DFT results

compound, symmetry, system, functional, remark, result
bare Ir(111) surface, -, "ordered monolayer of the sulfonic acid C6H6O3S (R-SO3H → RSO3* + ½ H2, R = phenyl), 2-molecule cell, 4.49 molecules/nm²", rev-vdW-DF2, not checked against measurements, work function of the uncoated surface 5.79 eV
BN, F-43m, "Mn on B's site, charge +2, spin 1, about Td symmetry", r2SCAN on HSE06 geometries, -, net spin on all the B atoms 0.17 electrons; net spin on all the Mn atoms 2.02 electrons; net spin on all the N atoms -0.20 electrons
Cl migration toward the Si-terminated (101̄2) face of NbSi₂ from below, -, "from the preferred subsurface site in the top 2.15 Å to the preferred adsorption site, at 1.0 Cl atoms per nm²", r2SCAN+rVV10 on rescaled rev-vdW-DF2 geometries, "not checked against measurements; a host atom moved far off its site; metastable, as a structure with a displaced host atom lies over 1 eV lower; a lower route may have been missed; not the effective barrier, as the route passes a lower minimum that would trap the atom", energy of the saddle point relative to the starting site (without zero-point energy) 0.16 eV
bare GaN(10-10), -, "C atom (bonded to H, 2 C and Ru; C-C 1.42 to 1.43 Å, C-Ru 2.13 Å; one of 7 alike) of intact adsorbed RuCp2, coverage 1.01 per nm²", PBEsol ΔSCF on r2SCAN+rVV10 geometries, "not checked against measurements; partly dissociated, with a bond stretched by over 18%", "core-level C 1s binding-energy shift (relative to C bonded to H, 2 C and Ru in gaseous RuCp2) -0.34 eV"
H-saturated 3C-SiC(001) (2×1) surface, -, "neutral N atom on Si's site, cell cross-section 1.52 nm² parallel to the surface", rev-vdW-DF2//r2SCAN+rVV10, r2SCAN+rVV10 missed its lab check; includes a rearrangement of the surface; the dopant has lost some of that site's bonds, segregation energy from the ninth atomic layer to the top atomic layer (negative if favourable) -2.99 eV; segregation energy from the ninth atomic layer to the third atomic layer (between the dimer rows) (negative if favourable) 0.15 eV; segregation energy from the ninth atomic layer to the third atomic layer (under a dimer row) (negative if favourable) -0.74 eV
layer of atomic O on the Si-terminated C49-TiSi2(021) surface, -, "axes a < c < b, 4.9 O atoms/nm²", RPBE on rescaled rev-vdW-DF2 geometries, the same calculation in rev-vdW-DF2 missed its lab check on pure metals; the real surface would probably be partly covered by its own adatoms, "mean adsorption energy per O atom (O taken from gaseous H2O minus H2, negative if exothermic) -0.94 eV"
decomposition of SiH₂I₂* to SiH₂I* + I* on the Ni/Si termination of NiSi(111) in the presence of preadsorbed nickel (7.8 atoms/nm²), -, 1.16 nm² of surface per periodic cell, rev-vdW-DF2, not checked against measurements; the surface itself rearranges; an adsorbate has partly split; an adsorbed state may be short-lived; it may split as it lands; a bond is so stretched that an adsorbate may be little more than its pieces, reaction energy (each species adsorbed separately) -0.36 eV
HCHO(ads) → CH₂(ads) + O(ads) on chd-precovered (1.9 nm⁻²) Ru(0001), -, "1.59 nm² cell, chd: 1,3-cyclohexadiene", RPBE//rev-vdW-DF2, not checked against measurements, reaction energy (each species adsorbed separately) -0.92 eV
an intermediate of the gas-phase reaction CoCp2 + Si(OCH3)(OSiH3)3 → Co(CH3O)Cp + Si(OSiH3)3(cyclo[CHCHCHCHCH]), -, "doublet, with both the old and the new bonds; second reactant: a molecular model of a methoxy group; surface modeled: silica", ωB97X-D3(BJ), -, Si-C distance (bond that the reaction forms) 1.93 Å; Si-C Mayer bond order (bond that the reaction forms) 0.87
InAlP2, P-4m2, Bi on Al's site, DD-RSH-CAM, -, emission width at 300 K (electron capture at charge +1) 0.24 eV
reaction Cu(hfac)(vtms)(g) + 18/5 H2O(g) → Cu(s) + vtms(g) + 14/5 CO2(g) + 11/10 C2H2(g) + 6 HF(g), -, "hfac: hexafluoroacetylacetonate, vtms: vinyltrimethylsilane, SiC5H12", rev-vdW-DF2, "this method missed its lab check, putting depositions too far uphill", electronic reaction energy 0.73 eV; reaction free energy with each gas at 1 bar (200 °C) -4.21 eV; reaction free energy with each gas at 1 bar (300 °C) -5.16 eV; reaction free energy with each gas at 1 bar (400 °C) -6.10 eV
gas-phase dissociative ionization e⁻ + CrO2H(NMe2) → Cr(O)H(NMe2)⁺ + O + 2 e⁻, -, -, ωB97M-V//ωB97X-D3(BJ), "not checked against measurements; unsure, as CCSD(T) disagrees; the double hybrid and the other functionals disagree; spin-contaminated", thermochemical threshold energy at 0 K 12.98 eV